Simulation summary

## Ti2AsTe2 [R-3m, no. 166]
r2SCAN+rVV10 results
formation energy: -0.94 eV per atom